Simulation summary

MoWSe2Te2 (P3m1) was studied in PBEsol0, where its calculated largest gap near EF equals 1.678 eV and its calculated HOMO-LUMO gap equals 1.678 eV.